DFT results

CrB-type scandium monosilicide, carbon interstitial defect by r2SCAN meta-GGA -> binding energy of an extra carbon atom to the host lattice -1.12 eV, volume occupied by a single inserted C atom 4.9 Å^3, change in total cell magnetisation on addition of one carbon atom 0.00 μ_B
monoclinic V2Ti2C3 [C2/m], carbon interstitial by r2SCAN meta-GGA -> binding energy of an extra carbon atom to the host lattice 0.49 eV, volume occupied by a single inserted C atom -0.2 Å^3, change in total cell magnetisation on addition of one carbon atom 0.00 μ_B